Simulation summary

r²SCAN predicts that a neutral B interstitial in Ti3SiCN [P-3m1] (48-atom cell, from the pure elements) (remark: doubtful) has a defect formation energy of 0.87 eV.

HSE predicts that neutral antisite Ca on the Al sublattice (CaAl) in rhombohedral CaCuZnAl [R3m, no. 160] (32-atom simulation cell, with respect to the elemental phases) (remark: doubtful: it includes the strain energy of another functional's geometry) has a defect formation energy of 2.10 eV.

PET-OMat-S (machine-learned potential) gives a neutral Ni vacancy (site 1 of 4) in Ti2MoNi9 [P4/mmm] (48-atom cell, from the pure elements) a defect formation energy of 1.78 eV.

r2SCAN+SOC gives a neutral vacant Cu site (VCu) (site 1 of 2) in tetragonal TaRhCu2 [I-4m2, no. 119] (36-atom simulation cell, with respect to the elemental phases) (remark: doubtful: it includes the strain energy of another functional's geometry) a defect formation energy of 0.88 eV.

PET-MAD-S 1.6 (machine-learned potential) gives a neutral Sn vacancy in SnPtSe4 [P-3m1] (24-atom cell, from the pure elements) (remark: doubtful: it includes the strain energy of another functional's geometry) a defect formation energy of 3.25 eV.

GGA-PBEsol gives a neutral La vacancy (14-fold site) in La3YGa4 [P4/mmm] (32-atom cell, from the pure elements) a defect formation energy of 2.39 eV.

GGA-PBEsol gives a neutral Te vacancy in HfPTe [C2/m] (30-atom cell, from the pure elements) a defect formation energy of 2.88 eV.

MS-PBEl gives a neutral vacant Zn site (VZn) in monoclinic Y2ZnMnO6 [C2/m, no. 12] (40-atom simulation cell, with respect to the elemental phases) (remark: doubtful: it includes the strain energy of another functional's geometry) a defect formation energy of 4.62 eV.

BEEF-vdW gives a neutral Mn-on-Te antisite in MnTe2 [Cmcm] (24-atom cell, Te-rich) (remark: doubtful: it includes the strain energy of another functional's geometry) a defect formation energy of 1.15 eV.

r2SCAN+rVV10 predicts that the neutral C self-interstitial (C_i) in hexagonal Ti4AlSiC2 [P-6m2, no. 187] (32-atom simulation cell, with respect to the elemental phases) has a defect formation energy of 1.18 eV.

HSE gives a neutral vacant P site (VP) (next to 1 Al, 2 Ga and 1 In) in monoclinic In2GaAlP4 [Pc, no. 7] (32-atom simulation cell, with respect to the elemental phases) (remark: doubtful: it includes the strain energy of another functional's geometry) a defect formation energy of 3.58 eV.

r2SCAN+D3(BJ)-ATM+SOC predicts that a neutral vacant Ga site (VGa) (site 3 of 4) in monoclinic In4Ga4P3As5 [Pm, no. 6] (32-atom simulation cell, with respect to the elemental phases) (remark: doubtful: it includes the strain energy of another functional's geometry) has a defect formation energy of 4.12 eV.

PET-OMat-S (machine-learned potential) predicts that a neutral vacant Si site (VSi) (site 6 of 7) in monoclinic Ti3WGeSi7 [P2, no. 3] (36-atom simulation cell, with respect to the elemental phases) has a defect formation energy of 1.97 eV.

N12 predicts that neutral antisite Se on the S sublattice (SeS) in tetragonal Li4SSe [P4/mmm, no. 123] (48-atom simulation cell, with respect to the elemental phases) has a defect formation energy of 0.31 eV.

PET-OMAD-S (machine-learned potential) gives a neutral Si-on-Ge antisite in Sn2GeSi [I-42d] (32-atom cell, from the pure elements) a defect formation energy of 0.22 eV.

PET-OMat-S (machine-learned potential) predicts that a neutral vacant Zr site (VZr) in monoclinic ScHf2ZrN4 [P2/m, no. 10] (32-atom simulation cell, with respect to the elemental phases) has a defect formation energy of 2.77 eV.

HSE predicts that a neutral vacant P site (VP) (site 2 of 7) in monoclinic In7AlP7As [Pm, no. 6] (32-atom simulation cell, with respect to the elemental phases) (remark: doubtful: it includes the strain energy of another functional's geometry) has a defect formation energy of 2.66 eV.

MS-B86bl predicts that a neutral Cl interstitial in Ca2NiTe4O10Cl2 [P-1] (38-atom cell, from the pure elements) (remark: doubtful: it includes the strain energy of another functional's geometry) has a defect formation energy of 2.02 eV.

rMS-RPBEl predicts that the neutral Sr self-interstitial (Sr_i) in monoclinic Sr3Ga3Al2 [P21/m, no. 11] (32-atom simulation cell, with respect to the elemental phases) (remark: doubtful: it includes the strain energy of another functional's geometry) has a defect formation energy of 3.12 eV.

GGA-PBEsol gives neutral antisite Ir on the Mg sublattice (IrMg) in cubic MgYIr4 [F-43m, no. 216] (24-atom simulation cell, with respect to the elemental phases) a defect formation energy of 2.69 eV.

GGA-PBEsol predicts that a neutral vacant O site (VO) in α-quartz SiO2 [P3121, no. 152] (supercell of 27 atoms, under oxygen-rich conditions) (remark: doubtful) has a defect formation energy of 5.42 eV.

GGA-PBEsol gives a neutral interstitial N atom (N_i) in orthorhombic TaNb2WP4 [Pmm2, no. 25] (32-atom simulation cell, with respect to the elemental phases) a defect formation energy of 1.51 eV.

HSE predicts that a neutral vacant Mg site (VMg) (next to 4 Se and 2 Te) in triclinic Mg2Pb2Se3Te [P1, no. 1] (32-atom simulation cell, with respect to the elemental phases) (remark: doubtful: it includes the strain energy of another functional's geometry) has a defect formation energy of 3.33 eV.

rSCAN gives a neutral N interstitial in La4B2N5 [C2/m] (33-atom cell, from the pure elements) (remark: doubtful: it includes the strain energy of another functional's geometry) a defect formation energy of 0.40 eV.

HSE predicts that a neutral vacant Sb site (VSb) (next to 5 La and 1 Y) in orthorhombic La3YSb4 [Cmmm, no. 65] (32-atom simulation cell, with respect to the elemental phases) (remark: doubtful: it includes the strain energy of another functional's geometry) has a defect formation energy of 3.33 eV.

GGA-PBEsol gives a neutral vacant P site (VP) (site 1 of 3) in orthorhombic In6P5As [Pmm2, no. 25] (24-atom simulation cell, with respect to the elemental phases) (remark: doubtful) a defect formation energy of 2.49 eV.

GGA-PBEsol predicts that a neutral vacant Ge site (VGe) in tetragonal La2GeMoO8 [I-4, no. 82] (48-atom simulation cell, with respect to the elemental phases) has a defect formation energy of 11.44 eV.

MACE-MPA-0 (machine-learned potential) gives a neutral vacant Sr site (VSr) (9-fold site) in orthorhombic Sr3InO [Pmma, no. 51] (30-atom simulation cell, with respect to the elemental phases) a defect formation energy of 1.96 eV.

GAM predicts that a neutral vacant Sc site (VSc) in tetragonal MgSc2RuC [P4/mmm, no. 123] (30-atom simulation cell, with respect to the elemental phases) (remark: doubtful: it includes the strain energy of another functional's geometry) has a defect formation energy of 3.55 eV.

SCAN+rVV10 predicts that neutral antisite Ag on the Se sublattice (AgSe) in orthorhombic SrScAgSeTe2 [Cmcm, no. 63] (36-atom simulation cell, with respect to the elemental phases) (remark: doubtful: it includes the strain energy of another functional's geometry) has a defect formation energy of 3.39 eV.

optPBE-vdW gives a neutral vacant Zn site (VZn) in tetragonal Ti2ZnSn [P4/mmm, no. 123] (32-atom simulation cell, with respect to the elemental phases) (remark: doubtful: it includes the strain energy of another functional's geometry) a defect formation energy of 1.59 eV.

DFT-LDA gives a neutral As vacancy (site 2 of 3) in InGa7P2As6 [Cmm2] (32-atom cell, from the pure elements) (remark: doubtful: it includes the strain energy of another functional's geometry) a defect formation energy of 2.82 eV.